Within DFT-PBEsol, ZrW₂AlC₂ in P6₃/mmc is found to have a formation energy per atom of -0.39 eV atom⁻¹.
TiW₃CN₃ in P3m1 was studied in DFT-r2SCAN, where its theoretical electronic band gap equals 0.00 eV.
Within DFT-PBEsol, MoMn3Te4 in P-43m (remark: doubtful) is found to have a near-Fermi-level density of states (DOS, window half-width ≈ 0.2 eV) of 0.995 states/eV per atom, a spin polarization near the Fermi level of 4.88 % and a largest local spin magnetic moment μ_spin of 3.380 μB.
Pt₄NiCu₃ in P4/mmm (-1.5% axial strain in the [100] direction) was studied in DFT-r2SCAN, where its average volume per atom equals 13.4 Å3/atom.
Within DFT-HSE06, Cs₄SnPb₃Br₁₂ in I4/m is found to have a theoretical direct band gap of 2.126 eV.
Within SCAN+rVV10, cubic perovskite BaNbO3 in Pm-3m (+1% biaxial strain in the (111) plane, other dimensions held) is found to have a theoretical electronic band gap of 0.00 eV.
Within DFT-HSE06, YAs in Pm-3m (using the YSb cell parameters) (remark: doubtful) is found to have a mean Fermi speed of 4.851 10⁵ m/s.
Within DFT-HSE06, Sn₂LaTaO₆ in R-3 is found to have a theoretical direct band gap of 3.672 eV, a polycrystalline shear modulus in the Voigt-Reuss-Hill approximation of 30.41 GPa, an E_VRH of 78.83 GPa, a single-crystal elastic constant C11 of 116.4 GPa, a single-crystal elastic constant C12 of 83.61 GPa and a single-crystal elastic constant C13 of 26.19 GPa.
MoMnIrGe in F-43m was studied in RPA@PBEsol (remark: doubtful: it includes the strain energy of another functional's geometry), where its formation energy per atom equals -0.23 eV atom⁻¹.
Within rev-vdW-DF2, Pb2GeBr6 in R-3m is found to have a polycrystalline shear modulus in the Voigt-Reuss-Hill approximation of 8.33 GPa, an E_VRH of 21.61 GPa, a single-crystal elastic constant C11 of 33.24 GPa, a single-crystal elastic constant C12 of 11.59 GPa and a single-crystal elastic constant C13 of 12.71 GPa.
VNiSi₃ in Cmmm was studied in PBEsol+SOC, where its near-Fermi-level density of states (DOS, window half-width ≈ 0.2 eV) equals 0.582 states/eV per atom, its largest local spin magnetic moment μ_spin equals 1.274 μB and its maximum on-site orbital magnetic moment (absolute value) equals 0.016 μB.
Li3AgSc4Se8 in P-3m1 was studied in DFT-PBEsol, where its reciprocal of the direction-averaged inverse hole effective mass equals 0.279 m0, its polycrystalline shear modulus in the Voigt-Reuss-Hill approximation equals 32.32 GPa, its E_VRH equals 81.34 GPa, its single-crystal elastic constant C11 equals 112.2 GPa and its single-crystal elastic constant C12 equals 39.07 GPa.
CuCd2GaTe4 in I-42m was studied in DFT-r2SCAN, where its polycrystalline shear modulus in the Voigt-Reuss-Hill approximation equals 19.04 GPa, its E_VRH equals 50.12 GPa, its single-crystal elastic constant C11 equals 60.32 GPa, its single-crystal elastic constant C12 equals 36.43 GPa and its single-crystal elastic constant C13 equals 37.86 GPa.
Sc4Pt2PdNi in R-3m (at 12 GPa) was studied in DFT-PBEsol, where its near-Fermi-level density of states (DOS, window half-width ≈ 0.2 eV) equals 0.664 states/eV per atom.
Fe₇Sn₇F₃₄ in C2/m was studied in DFT-HSE06 (remark: not the ground state), where its formation energy per atom equals -2.46 eV atom⁻¹.
Within LAK, CrFe3 in Pm-3n (remark: doubtful) is found to have an average volume per atom of 13.1 Å3/atom.
Co₂Ni₂Cu in R3m was studied in EAM (force field), where its bulk modulus B equals 164 GPa.
Within DFT-r2SCAN, MnAl in Pm-3m (+1.5% uniaxial strain along [111], other dimensions held) (remark: doubtful) is found to have a strain energy of 1.794 meV/atom and an applied uniaxial stress (σ > 0 for tension) of 3.684 GPa.
Within r2SCAN+rVV10, Ru₂PtNiAl₄ in P4mm is found to have an average volume per atom of 13.1 Å3/atom.
Within DFT-r2SCAN, TiCoNi₂Ge₂ in P4mm (using the TiPdNi₂Ge₂ cell parameters) is found to have a bulk modulus B of 130 GPa.
Sr₃SnS in Pm-3m was studied in PET-OMat-S (machine-learned potential), where its average volume per atom equals 36.3 Å3/atom.
Within DFT-r2SCAN, Cs₂HfF₄I₂ in I4/mmm is found to have a polycrystalline shear modulus in the Voigt-Reuss-Hill approximation of 3.91 GPa, an E_VRH of 10.55 GPa and an isotropic Poisson ratio (VRH) of 0.348.
NpS in Fm-3m was studied in DFT-PBEsol, where its magnetization M equals 1.87 μB per atom.
Ni3InSnS2 in R-3m was studied in DFT-r2SCAN, where its a-axis length equals 5.398 Å, its lattice constant c equals 13.33 Å, its density equals 7.015 g/cm^3, its mean nearest-neighbour (NN) spacing equals 2.321 Å, its minimum distance from In to its nearest neighbors equals 2.714 Å and its maximum distance from In to its first-shell neighbors equals 2.714 Å.
W3VMn8 in P3m1 was studied in DFT-r2SCAN, where its average volume per atom equals 12.0 Å3/atom.
Within DFT-HSE06, MgScAl₆ in P4/mmm is found to have a theoretical electronic band gap of 0.00 eV.
Within PET-OMat-S (machine-learned potential), Nb₅MoSn₂ in P-4m2 is found to have a single-crystal elastic constant C44 of 48.77 GPa, an isotropic Poisson ratio (VRH) of 0.359, a longitudinal wave velocity of the polycrystalline aggregate of 5.019 km s⁻¹, a polycrystalline transverse sound velocity of 2.353 km s⁻¹ and a Debye temperature from elastic constants of 298.2 K.
MnNi5Ga6 in Immm was studied in PET-OMat-S (machine-learned potential) (remark: not the ground state), where its lowest Γ-point phonon frequency excluding acoustic modes (imaginary reported as negative) equals 67.59 1/cm.
Within DFT (LDA), LaAuGe in P6₃mc (remark: doubtful: the average over energy may be far from the value at the Fermi level itself, and can even change the other way) is found to have a near-Fermi-level density of states (DOS, window half-width ≈ 0.2 eV) of 0.391 states/eV per atom.
Within PBEsol+DMFT, Pd₉Ni₂S in P4/mmm is found to have a theoretical electronic band gap of 0.00 eV.
Within MACE-MPA-0 (machine-learned potential), Pd₂PTe₃ in P-3m1 (using the Pd₂AsTe₃ cell parameters) is found to have a single-crystal elastic constant C44 of 12.37 GPa, an isotropic Poisson ratio (VRH) of 0.325, a longitudinal wave velocity of the polycrystalline aggregate of 2.752 km s⁻¹, a polycrystalline transverse sound velocity of 1.402 km s⁻¹ and a Debye temperature from elastic constants of 161.8 K.
Within DFT-PBEsol, Mn₅Zn in Cmmm is found to have a longitudinal wave velocity of the polycrystalline aggregate of 6.243 km s⁻¹, a polycrystalline transverse sound velocity of 3.217 km s⁻¹ and a Debye temperature from elastic constants of 481.5 K.